a-InGaZnO4 (cooling rate 3 K/ps), O atom (of those within 4 Å) whose 1s level changes most at an O vacancy (charge +2)
functional: r2SCAN with half a core hole
remark: such values missed their lab check; a learned potential made the glass; some sites aren't minima in HSE06; some sites include a lasting rearrangement of the glass
site-averaged O K-edge XANES onset energy (3 sites with 3 In nearest neighbors, 0.25 Mb cross-section criterion, 1 eV broadening, energy scale aligned with the measured ZnO peak): 530.62 eV
O K-edge XAS onset energy averaged over the 3 sites coordinated by 1 In, 2 Ga and 1 Zn (at a cross section of 0.25 Mb, broadened by 1 eV, aligned to the experimental ZnO peak): 532.26 eV
O K-edge XAS onset energy averaged over the 4 sites coordinated by 1 In, 1 Ga and 1 Zn (at a cross section of 0.25 Mb, broadened by 1 eV, aligned to the experimental ZnO peak): 531.79 eV
O K-edge XAS onset energy averaged over the 4 sites coordinated by 1 In, 1 Ga and 2 Zn (at a cross section of 0.25 Mb, broadened by 1 eV, aligned to the experimental ZnO peak): 531.91 eV
O K-edge NEXAFS centroid position (528 to 548 eV, broadened by 1 eV, energy axis calibrated on the experimental ZnO peak, mean of 38 absorbing sites): 538.72 eV
O K-edge absorption centroid (528–548 eV, 1 eV broadening, calibrated to the measured ZnO peak, minimum over 38 sites): 537.91 eV

amorphous In-Ga-Zn-O (In:Ga:Zn = 2:1:3), O atom (neighbours Zn at 1.95 Å (which has 4 O), In at 2.12 Å (6 O), In at 2.22 Å (6 O), Zn at 2.26 Å (6 O)), pristine, quenched model 3, 1 eV broadening, energies calibrated against the measured ZnO peak
functional: r2SCAN with half a core hole
remark: such values missed their lab check; a learned potential made the glass
oxygen K-edge photoabsorption onset (defined by σ reaching 0.25 Mb): 531.49 eV
centre of gravity of the oxygen K-edge X-ray absorption spectrum over 528–548 eV: 538.47 eV
energy position of peak 1 of 4 in the O K-edge X-ray absorption near-edge structure: 533.5 eV
O K-edge absorption peak energy (2nd of 4 peaks): 536.7 eV
O K-edge XAS peak energy E_peak (3rd of 4): 539.8 eV
location of the 4th of 4 maxima in the O K-edge absorption cross-section: 546.0 eV

amorphous Ga-Zn oxide (Ga:Zn = 1:2), O atom (neighbours Ga at 1.86 Å (which has 5 O), Zn at 1.95 Å (4 O), Zn at 1.97 Å (4 O), Zn at 2.05 Å (4 O)), defect-free, quenched sample 6, 1 eV broadening, energy scale calibrated to ZnO's measured peak
functional: r2SCAN with half a core hole
remark: such values missed their lab check; a learned potential made the glass
oxygen K-edge photoabsorption onset (defined by σ reaching 0.25 Mb): 533.00 eV
centre of gravity of the oxygen K-edge X-ray absorption spectrum over 528–548 eV: 539.21 eV
energy position of peak 1 of 2 in the O K-edge X-ray absorption near-edge structure: 537.4 eV
O K-edge absorption peak energy (2nd of 2 peaks): 541.0 eV

amorphous In-Zn oxide (In:Zn = 1:2), O atom (neighbours Zn at 1.93 Å (which has 4 O), Zn at 1.98 Å (4 O), Zn at 2.05 Å (4 O), In at 2.23 Å (6 O)), defect-free, quenched sample 4, 1 eV broadening, energy scale calibrated to ZnO's measured peak
functional: r2SCAN with a full core hole
remark: such values missed their lab check; a learned potential made the glass
oxygen K-edge photoabsorption onset (defined by σ reaching 0.25 Mb): 532.02 eV
centre of gravity of the oxygen K-edge X-ray absorption spectrum over 528–548 eV: 538.47 eV
energy position of peak 1 of 2 in the O K-edge X-ray absorption near-edge structure: 535.0 eV
O K-edge absorption peak energy (2nd of 2 peaks): 545.2 eV

non-crystalline Ga-Zn oxide of metal composition Ga:Zn = 1:5, O atom (of a hydroxyl; neighbours Ga at 1.84 Å (which has 4 O), Zn at 2.03 Å (4 O); H at 0.987 Å; 0.99 Å from the defect) at interstitial H (charge +1; as a hydroxyl; nearest metals Zn at 2.3 Å, Zn at 2.4 Å, Zn at 2.4 Å, Ga at 2.6 Å and Zn at 3.1 Å), 1 eV broadening, energies calibrated against the measured ZnO peak
functional: LAK with a full core hole on r2SCAN geometries
remark: such values missed their lab check; a learned potential made the glass; includes a lasting rearrangement of the glass
oxygen K-edge photoabsorption onset (defined by σ reaching 0.25 Mb): 533.85 eV
centre of gravity of the oxygen K-edge X-ray absorption spectrum over 528–548 eV: 539.77 eV
photon energy at the only peak of the oxygen K-edge X-ray absorption spectrum: 539.6 eV

non-crystalline In-Ga oxide of metal composition In:Ga = 2:1, O atom (neighbours Ga at 1.88 Å (which has 5 O), In at 2.07 Å (5 O), In at 2.22 Å (6 O); 3.53 Å from the defect) at an O vacancy (charge +2; the missing O was bonded to 2 In and 1 Ga; nearest metals Ga at 2.6 Å, In at 2.6 Å, In at 2.8 Å, In at 3.2 Å and In at 3.4 Å), 1 eV broadening, energies calibrated against the measured ZnO peak
functional: LAK with a full core hole on r2SCAN geometries
remark: such values missed their lab check; a learned potential made the glass; includes a lasting rearrangement of the glass
oxygen K-edge photoabsorption onset (defined by σ reaching 0.25 Mb): 531.44 eV
centre of gravity of the oxygen K-edge X-ray absorption spectrum over 528–548 eV: 538.40 eV
energy position of peak 1 of 4 in the O K-edge X-ray absorption near-edge structure: 533.6 eV
O K-edge absorption peak energy (2nd of 4 peaks): 536.7 eV
O K-edge XAS peak energy E_peak (3rd of 4): 539.0 eV
location of the 4th of 4 maxima in the O K-edge absorption cross-section: 546.7 eV

amorphous In-Ga oxide (In:Ga = 3:1), O atom (of a hydroxyl; neighbours In at 2.16 Å (which has 5 O), In at 2.36 Å (7 O), In at 2.47 Å (6 O); H at 0.979 Å; 0.98 Å from the defect) at interstitial H (charge +1; as a hydroxyl; nearest metals In at 2.7 Å, In at 2.7 Å, In at 2.8 Å, In at 2.9 Å and In at 3.0 Å), 1 eV broadening, energy scale calibrated to ZnO's measured peak
functional: r2SCAN with a full core hole
remark: such values missed their lab check; a learned potential made the glass; includes a lasting rearrangement of the glass
oxygen K-edge photoabsorption onset (defined by σ reaching 0.25 Mb): 533.34 eV
centre of gravity of the oxygen K-edge X-ray absorption spectrum over 528–548 eV: 539.04 eV
energy position of peak 1 of 3 in the O K-edge X-ray absorption near-edge structure: 535.3 eV
O K-edge absorption peak energy (2nd of 3 peaks): 537.8 eV
O K-edge XAS peak energy E_peak (3rd of 3): 546.4 eV

non-crystalline In-Zn oxide of metal composition In:Zn = 1:5, O atom (neighbours Zn at 1.94 Å (which has 4 O), Zn at 2.02 Å (4 O), Zn at 2.10 Å (4 O), In at 2.11 Å (5 O)), pristine, quenched model 3, 1 eV broadening, energies calibrated against the measured ZnO peak
functional: r2SCAN with half a core hole
remark: such values missed their lab check; a learned potential made the glass
oxygen K-edge photoabsorption onset (defined by σ reaching 0.25 Mb): 531.22 eV
centre of gravity of the oxygen K-edge X-ray absorption spectrum over 528–548 eV: 538.52 eV
energy position of peak 1 of 3 in the O K-edge X-ray absorption near-edge structure: 532.6 eV
O K-edge absorption peak energy (2nd of 3 peaks): 534.7 eV
O K-edge XAS peak energy E_peak (3rd of 3): 538.9 eV